DFT results

| Compound | Space group | Case | Method | Remark | Result |
|---|---|---|---|---|---|
| Sr2Pd4P3Sb | P-4m2 | Cd substituting for Sb, 1 in 4 | GGA-PBEsol | - | density of states within about 0.4 eV of the Fermi energy 0.498 states/eV per atom |
| ordered In₀.₅Ga₀.₅As₀.₅Sb₀.₅ | Pmm2 | neutral native arsenic interstitial (Asᵢ), 24-atom host supercell, chemical potentials taken from the elemental phases | GGA-PBEsol | - | energy of formation 2.10 eV |
| ordered AlP₀.₅Sb₀.₅(110) surface | Pmc2₁ | 10.6 Å slab | GGA-PBEsol | - | IP 5.26 eV |
| Ca3La2 | R-3m | neutral Ca vacancy (next to 9 Ca and 3 La), 35-atom cell, Ca-rich | OFR2 | doubtful: it includes the strain energy of another functional's geometry | energy of formation 1.28 eV |
| CoCu2Al4 | - | (100) film, about 12 Å thick (on the ordered crystal's own axes), with Sn for the outermost Al | GGA-PBEsol | - | density of states within about 0.2 eV of the Fermi energy 0.521 states/eV per atom |
| Ti₂Ag | I4/mmm | - | GGA-PBEsol | - | density of states within about 0.2 eV of the Fermi energy 0.723 states/eV per atom; mean Fermi speed 3.319 10⁵ m/s |
| Au₃InAl(001) surface | P2₁/m | 16.1 Å slab | r2SCAN-L | - | work function Φ 4.00 eV |
| Ti₃IrO | Cmcm | iridium-site lead (Pb_Ir), substituted fraction x = 1/6 | r²SCAN | - | density of states within about 0.4 eV of the Fermi energy 0.684 states/eV per atom |
| Fr2TaSCl5 | I4mm | neutral Fr vacancy, 36-atom cell | r²SCAN | - | mean radial shift ⟨Δr⟩ of the defect's first neighbours (negative if inward) 0.027 angstrom; largest atomic shift in the host crystal 0.098 angstrom |
| Nb₂MoGa₂(100) surface | P4/mbm | 13.5 Å slab | HISS | - | calculated bandgap energy 0.00 eV |
| NbS | P3m1 | niobium-site sodium (Na_Nb), substituted fraction x = 1/18 | SevenNet-0 (machine-learned potential) | - | ΔE_sub -0.06 eV |
| Pd5CuAl6 | P2/m | neutral Pd-on-Al antisite (8-fold site), 24-atom cell | HSE | - | density of states within about 0.4 eV of the Fermi energy 0.241 states/eV per atom |
| Ca3MgO8 | R-3 | - | r2SCAN+rVV10 | doubtful: it includes the strain energy of another functional's geometry | ΔE_f -2.12 eV per atom |
| ordered GaP₀.₂As₀.₈(100) surface | Imm2 | 6.0 Å slab | GGA-PBEsol | - | surface energy γ 0.77 J/m^2 |
| ScBi2SbSe6 | Cm | - | rVV10 | without LO-TO splitting | top zone-centre optical mode 221 1/cm |
| La₃IrPt(100) surface | C2/m | 14.2 Å slab | r²SCAN | - | density of states within about 0.2 eV of the Fermi energy 0.695 states/eV per atom |